Computed values

PBE gives CsCl-type silver monochloride an energy relative to the Cmcm structure of 105.9 meV/atom.